compound & case & method & remark & Em (long-range, from the deepest site), q = +2 [eV] \\
\hline
V_O in a-InGaZnO4 (cooling rate 3 K/ps) & model 3 (168 atoms/cell) & DFT-HSE06 & a learned potential made the glass; not checked against measurements & 1.39 \\